With r2SCAN+rVV10, we obtain for Ir(111)-supported Bi4 cluster (lowest-energy structure lying parallel to the surface) a shortest intracluster Bi–Bi distance of 3.46 angstrom, a shortest bond length to surface Ir of 2.66 angstrom, a net atomic charge summed over the cluster, Bader method of 1.89 e, a ms of the cluster (Hirshfeld, net) of 0.0 Bohr magnetons and a metal–support adhesion energy of the whole cluster, with the free cluster held in its adsorbed shape (positive if bound) of 13.92 eV.
With r2SCAN+rVV10, we obtain for Bi_4 on clean NiAl(110) (lowest-energy structure lying parallel to the surface) a shortest intracluster Bi–Bi distance of 3.23 angstrom, a shortest bond length to surface Ni of 2.64 angstrom, a net atomic charge summed over the cluster, Bader method of -0.38 e, a ms of the cluster (Hirshfeld, net) of 0.0 Bohr magnetons and a metal–support adhesion energy of the whole cluster, with the free cluster held in its adsorbed shape (positive if bound) of 9.41 eV.
With r2SCAN+rVV10, we obtain for a 3-atom Bi cluster on bare TiC(100) (lowest flat-lying form) a shortest intracluster Bi–Bi distance of 3.13 angstrom, a shortest bond length to surface C of 2.26 angstrom, a net atomic charge summed over the cluster, Bader method of 0.38 e, a ms of the cluster (Hirshfeld, net) of 0.0 Bohr magnetons and a metal–support adhesion energy of the whole cluster, with the free cluster held in its adsorbed shape (positive if bound) of 5.35 eV.